1. 4H-SiC [P6$_{3}$mc], Sc-on-Si substitution adjacent to the C self-interstitial, quasi-cubic Si site, spin moment 0 μB in charge state +3 and 1 μB in charge state +2: r2SCAN (remark: the same atoms are lower as another defect; one charge is never the lowest (negative U); an unsure charge correction; one charge would lose its carrier to a band) generalised configuration coordinate offset ΔQ between the +3 and +2 charge states 0.83 amu^½ Å, maximum ionic displacement between the +3 and +2 charge states 0.08 Å
2. hexagonal La2O3 [P-3m1], Bi on La's site, charge 0: r2SCAN (remark: such values missed their lab check) initial-state O 1s core-level binding energy shift relative to the pristine crystal for an atom 2.2 Å from the defect center 0.40 eV, initial-state O 1s core-level binding-energy shift relative to the perfect crystal, averaged over 3 atoms 2.3 Å from the defect center 0.29 eV, initial-state O 1s core-level binding-energy shift relative to the perfect crystal, averaged over 3 atoms 3.0 Å from the defect center -0.09 eV, initial-state O 1s core-level binding energy shift relative to the pristine crystal for an atom 3.8 Å from the defect center 0.01 eV
3. Ni2Si [Pnma], Cl migration by the interstitial mechanism, in the slowest direction, along [001]: r2SCAN+rVV10 + harmonic transition-state theory on rescaled r2SCAN geometries and vibrations (remark: not checked against measurements; the small cell strains the interstitial, raising its energy; the small cell strains the saddle, raising its energy; an unconverged hop may be higher; most of the impurity would be trapped at vacancies, so a measured diffusivity would be lower) log10 of the diffusion coefficient in m²/s at 100 °C -18.0, log10 of the diffusion coefficient in m²/s at 400 °C -13.0, log10 of the diffusion coefficient in m²/s at 800 °C -10.7, diffusion E$_{a}$ (local Arrhenius slope, 400 °C) 0.83 eV, log10 of the diffusion pre-exponential factor D$_{0}$ (m²/s) at 400 °C -6.8
4. amorphous Ga-Zn oxide (Ga:Zn = 1:2), O atom (bonded to 1 Ga and 3 Zn; 3.88 Å from the defect) at interstitial H (charge +1; as a hydroxyl; nearest metals Zn at 2.4 Å, Zn at 2.4 Å, Zn at 2.4 Å, Ga at 2.6 Å and Zn at 2.8 Å): r2SCAN (remark: such values missed their lab check; a learned potential made the glass; includes a lasting rearrangement of the glass) C_Q (e²qQ/h) of ¹⁷O -3.58 MHz, electric-field-gradient (EFG) asymmetry η 0.58
5. diamond (C), substitutional O adjacent to substitutional S, charge +1, spin 1/2, about Cs symmetry, nucleus: C with 4 C at 1.53 to 1.55 Å, 2.33 Å from the atom with the most spin, mean of 2 alike: DD-PBE0 on HSE06 geometries ¹³C isotropic hyperfine parameter a$_{iso}$ 43.2 MHz, dipolar ¹³C hyperfine coupling constant T (A∥ = a$_{iso}$ + 2T) 4.69 MHz, local spin population from Voronoi analysis 0.040 electrons
6. reaction Ir(MeCp)(cod)* + O* → Ir(MeCp)* + cyclo[CH(O)CH2CH2CHCHCH2CH2CH]* on Ir(111) precovered with 5.0 O per nm², 1.61 nm² cell, cod: 1,5-cyclooctadiene: rev-vdW-DF2 (remark: DFT didn't follow the whole path) stretched Ir-C bond length in the TS geometry (bond breaking) 2.13 Å, forming C-O bond distance at the TS 3.29 Å, magnitude of the imaginary vibrational wavenumber at the saddle point, slab kept rigid 147 cm⁻¹, Q$_{ads}$^TS (Bader, net) -0.16 e, ΔZPE‡ (forward) -0.10 eV
7. reaction MoCp2Cl2* → Mo(cyclo[CCHCHCHCH])CpCl2* + H* on Mo(110) precovered with 9.1 NH per nm², supercell area of 1.75 nm²: harmonic transition-state theory on optB88-vdW//rev-vdW-DF2 (remark: the same calculation in rev-vdW-DF2 missed its lab check on clean surfaces' barriers; the layer rearranges into a higher form than its reference, and a lower one may exist; an adsorbed state may be short-lived; the layer has a lower arrangement that the search missed; the barrier may be too low, as DFT didn't follow the whole path; may be too fast, as any rise to the separated fragments isn't counted) log10 of the forward rate constant in s⁻¹ at 200 °C 6.2, log10 of the forward rate constant in s⁻¹ at 300 °C 7.2, log10 of the forward rate constant in s⁻¹ at 400 °C 7.8
8. Ni interstitial in a-TiSi$_{2}$O$_{6}$, charge state q = 0, lowest-energy site per supercell, averaged over supercells: HSE06 on r2SCAN geometries (remark: not checked against measurements; a learned potential made the glass; an electronic state is unsure) solution energy (atomic Ni reference) -1.84 eV